Simulation summary

PBE gives ordered CdS0.75Se0.25 (R-3m) (at 1.5 GPa) (remark: doubtful) a density of states within about 0.2 eV of the Fermi level of 0.073 states/eV per atom.